{"formula": "SrCaMg4Al4N8", "sg": "P1", "xc": "MS2", "median of the optical transition energies [eV]": 7.195}
{"formula": "sodium antimony disulfide", "sg": "C2/m", "xc": "HSE06", "median of the optical transition energies [eV]": 4.641}
{"formula": "LiNbO3-type magnesium titanate", "sg": "R3c", "xc": "DD-r2SCANH", "median of the optical transition energies [eV]": 9.218}
{"formula": "CdBiAsO5", "sg": "P-1", "xc": "r²SCAN", "median of the optical transition energies [eV]": 7.795}
{"formula": "La2BiSbO8", "sg": "C2", "xc": "r²SCAN", "median of the optical transition energies [eV]": 8.215, "enthalpy of mixing ΔH_mix from the C2/c end members LaBiO4 and LaSbO4 [meV/atom]": 6.971}
{"formula": "Sb4SiSe2S6", "sg": "R3m", "xc": "HSE06", "median of the optical transition energies [eV]": 4.455, "enthalpy of mixing ΔH_mix from the F-43m end members Sb4SiSe8 and Sb4SiS8 [meV/atom]": 2.346}
{"formula": "LaBiO2Br2", "sg": "P4mm", "xc": "TASK", "median of the optical transition energies [eV]": 8.059}
{"formula": "ZnCd4SeS4", "sg": "P1", "xc": "r²SCAN", "median of the optical transition energies [eV]": 6.065, "enthalpy of mixing ΔH_mix from the I-4 end members ZnCd4Se5 and ZnCd4S5 [meV/atom]": 2.360}